## amorphous InGaZnO4 of low density (5.53 g/cm³), In atom (bonded to 6 O; to 5 O without the defect; 3.61 Å from the defect) at an O vacancy holding one H (charge +1; as H on metal; the missing O was bonded to 1 In, 2 Ga and 1 Zn; nearest metals Ga at 1.7 Å, In at 2.5 Å, Ga at 2.6 Å, Zn at 2.7 Å and Ga at 3.4 Å)
DFT-r2SCAN results
remark: not checked against measurements; a learned potential made the glass; without the cell's charged background, about 0.2 eV higher per unit of positive charge; with the core hole its sign may differ
initial-state In 1s binding-energy shift (relative to its element's mean in the defect-free film): -0.29 eV
initial-state In 1s binding-energy shift (relative to the same atom without the defect): -0.15 eV